DFT results

1. aniline adsorbed on clean Ti(0001), coverage 0.84 per nm², intact: r2SCAN+rVV10 (remark: the slab's magnetism is unchecked; the slab's magnetism is probably much exaggerated) shortest bond length between an C atom of the adsorbate and an Ti atom of the surface 2.22 Å, shortest bond length between an N atom of the adsorbate and an Ti atom of the surface 2.27 Å, largest adsorption-induced change in C-C bond length 0.141 Å, largest Δr(C–N) upon adsorption 0.070 Å, largest Δr(C–H) upon adsorption 0.021 Å
2. Ir(111) with an adlayer of F atoms, 1.03 nm² cell: r2SCAN+rVV10//rev-vdW-DF2 (remark: at best metastable in rev-vdW-DF2; a forced packing, past saturation) mean energy of formation per adsorbate from F2(g) at 21.3 per nm² -1.64 eV
3. amorphous TiO2 surface bearing 4.1 OH groups per nm², tricarbonyl(2,3-dimethylbutadiene)ruthenium adsorbed, 1.46 nm² cell: optB88-vdW//r2SCAN+rVV10 (remark: not checked against measurements; one patch of a glass that a learned potential made) adsorption energy for molecular (undissociated) adsorption, negative if favourable -1.17 eV
4. gaseous RuMe⁻, triplet, anion of: methylruthenium: B2GP-PLYP-D3(BJ)//ωB97X-D3(BJ) electronic energy difference E(quintet) − E(triplet) 0.19 eV
5. the gas-phase reaction Ga(nPr)Cl2 → GaHCl2 + propene: CCSD(T)//PBE0-D3(BJ) (remark: not checked against measurements) heat of reaction at 298 K (ΔH, negative if exothermic) 117.8 kJ mol⁻¹
6. reaction Ru(C2H5)Cp(CO)2* → Ru(C2H4)Cp(CO)2* + H* on Ru(0001) precovered with 10.1 O per nm², 1.59 nm² cell: harmonic transition-state theory on optB88-vdW//rev-vdW-DF2 (remark: the same calculation in rev-vdW-DF2 missed its lab check on clean surfaces' barriers; may be too fast, as any rise to the separated fragments isn't counted) log10(kf/s⁻¹) at 200 °C 8.8, log10(kf/s⁻¹) at 300 °C 9.8, log10(kf/s⁻¹) at 400 °C 10.5
7. bixbyite In2O3, point defect Ir_In, on the 8a site with 6 O neighbours at a mean 2.18 Å: r²SCAN (remark: a lower state may be missing; the spin is unsure) unpaired electron number in the q = +3 state 3, unpaired electron number in the q = +2 state 2, unpaired electron number in the q = +1 state 1, unpaired electron number in the q = 0 state 0.0, local magnetic moment on the Ir atom in charge state +3, within its PAW sphere 1.53 Bohr magnetons, local magnetic moment on the Ir atom in charge state +2, within its PAW sphere 1.20 Bohr magnetons
8. amorphous SiO2 with 4.1 OH per nm², band of the bend of OH bonded to Si (mixed with the motion of the slab's own bonds; antisymmetric Si-O stretch of OH bonded to Si; the 2nd highest in wavenumber of 4 such; 2 modes per cell), 1.5 nm² cell: GGA-PBEsol (remark: not checked against measurements; one small patch, and a learned potential made the glass) IIR per cell (E ⊥ surface) 0.1 km/mol